First-principles data

Calculations on NiAuCuIn (space group P4222, tetragonal) with PBEsol yield a density of states within about 0.4 eV of the Fermi level of 0.423 states/eV per atom, a highest zone-centre vibration of the computed cell of 209.8 cm⁻¹ and an energy relative to the F-43m order of -1.078 meV/atom.